Simulation summary

Formula  System  Theory  Remark  Result
S on As's site with added H near the interface of Al2O3 on As-terminated In0.5Ga0.5As(001)  4.0 Å beneath the top (001) surface of In0.5Ga0.5As, As-terminated, in contact with Al2O3, interface 1  TASK  one site in one model; a metastable level in HSE06; its depth differs with its charge; the same calculation in HSE06 missed its lab check  transition level above valence band of In0.5Ga0.5As (+2/+1) 0.70 eV
As-vacancy defect near the interface of pseudomorphically strained In0.5Ga0.5As on InP(001)  3.7 Å into In0.5Ga0.5As from interface 1, local environment 2 Ga + 2 In  TASK  one site in one model; one charge is only metastable; the same calculation in HSE06 missed its lab check  transition level above valence band of In0.5Ga0.5As (+3/+2) -0.22 eV; transition level above valence band of In0.5Ga0.5As (+3/+1) -0.49 eV; transition level above valence band of In0.5Ga0.5As (+2/+1) -0.76 eV